DFT results

At the ωB97X-D3(BJ) level, gaseous NbMe (name: methylniobium) shows a Hirshfeld charge on the Nb atom of 0.25 e, a Hirshfeld charge on the methyl ligand of -0.25 e, a Hirshfeld spin population on the Nb atom of 3.91 and a Hirshfeld spin population on the methyl ligand of 0.09.

At the r2SCAN with semicore states level, an O atom (bonded to 2 In and 2 Ga at 2.00 to 2.19 Å) in amorphous InGaO_x (In/Ga = 2/1) (defect-free, quenched sample 2) (remark: such values missed their lab check; a learned potential made the glass) shows a quadrupole coupling C_Q of ¹⁷O of -2.51 MHz.